Compound; Space group; System; Functional; Remark; Electron affinity [eV]
Ag2ZnSiO4; I-4; (100) surface, 7.4 Å film; LDA; -; 5.77
MgZn3Te4; -; (11-20) film, about 11 Å thick, with O for the outermost Te; HISS; -; 2.92
H3OBr; R3m, No. 160; sheet, layer number N = 1; r2SCAN+D3(BJ); doubtful; 2.08
Pt2Se3Te; Pm, No. 6; sheet, layer number N = 1; r2SCAN+D3(BJ)+SOC; doubtful; 4.12
LiCl (lithium chloride); -; (110) film, approximately 12 Å thick, with Ag on the outermost Li sites; PBEsol; -; 4.04
Ag2GeO3 (silver metagermanate); Cmc2_1, No. 36; (100) surface plane, 14.5 Å thick film; MS-PBEl; -; 5.10
Ga2BAs2Sb; Imm2; (100) surface, 7.8 Å film; PBEsol; -; 4.48
InGa3Se4; -; sheet; vdW-DF3-opt2; doubtful; 4.49
MgCdSeTe; Cc, No. 9; (010) surface plane, 8.8 Å thick film; LDA; -; 4.03
Al5P2Sb3; Imm2, No. 44; (100) surface plane, 8.3 Å thick film; HSE06; -; 3.98
BaSnS3; Pnma, No. 62; (001) surface plane, 21.8 Å thick film; PBEsol; -; 4.02
YCuSTe; P21/c; (010) surface, 3.7 Å film; r2SCAN; -; 2.55
WMo2Se6; -; neutral Se_Mo defect (site 1 of 2) in a sheet, periodic cell with 27 atoms; PBEsol; -; 4.73
BaRhO6I; P312; (11-20) surface, 5.2 Å film; LDA; -; 4.88
GaAlBAs3; Cm, No. 8; (010) surface plane, 3.8 Å thick film; r2SCAN+rVV10; -; 3.66
MgCuAs; P3m1; (11-20) surface, 6.2 Å film; HSE06; -; 4.38
W2S3Te; -; vanadium incorporated on the W sublattice (next to 5 S and 1 Te) in a sheet, 1 out of 12; HSE06; doubtful; 5.58
Ca2ZnO3; Cmc21; (110) surface, 11.2 Å film; r2SCAN+D3(BJ); doubtful: the cells may differ in a second way, such as a distortion that only some of them made, so their differences needn't come from the stated change; 1.32
Hg2SeTe; I-42d; (110) surface, 6.7 Å film; WC; -; 4.14
Ba2MgF6; -; (100) film, about 8 Å thick (on the ordered crystal's own axes); LDA; -; 0.59
Rb2CrCl4; I4/mmm; (100) surface, 5.0 Å film; r2SCAN+rVV10; -; 3.55
AgBO2 (silver metaborate); C2/c, No. 15; (100) surface plane, 8.7 Å thick film; HSE06; -; 4.46
K2Ag2GeS4; Fddd, No. 70; (001) surface plane, 5.2 Å thick film; HSE06; -; 2.17
CsVI3; P6_3/mmc, No. 194; (10-10) surface plane, 6.9 Å thick film; r2SCAN; not the ground state; 2.23
Sr2Mn2SnO8; C2/m, No. 12; (110) surface plane, 15.5 Å thick film; HSE06; -; 2.99
CaZrP2; R3m, No. 160; (11-20) surface plane, 5.7 Å thick film; LDA; -; 4.17
Cs2Y2S3Te; P3m1; (11-20) surface, 8.3 Å film; r2SCAN+D3(BJ); -; 1.63
Cd2HgZn2S5; Cm, No. 8; (010) surface plane, 6.0 Å thick film; r2SCAN; -; 4.00
MgHgS2; Pmc2_1, No. 26; (010) surface plane, 7.0 Å thick film; vdW-DF; -; 4.00
YZnPS; -; sheet; PBEsol; -; 5.13
Ga2Te5; I4/m; (101) surface, 10.3 Å film; r2SCAN; -; 4.31
Ge2Si10H3; -; sheet, chlorine replacing the outermost hydrogen; r2SCAN; -; 5.03